First-principles data

optB88-vdW//r2SCAN+rVV10 run on TiN(111), with a full layer of O in the places of the next N, and H on one O in three, carrying the product of O-H* + Mo(MeCp)(CO)2(NO) → O-Mo(CO)2(NO)* + MeCpH, reaction Mo(CO)2(NO)* + H2 → Mo(CO)(NO)(H2)* + CO, A = 0.93 nm² per cell (remark: not checked against measurements; a higher saddle may lie on the way) finished: surface reaction barrier starting from the adsorbed state = 1.59 eV, ETS − E(separated reactants) = 1.46 eV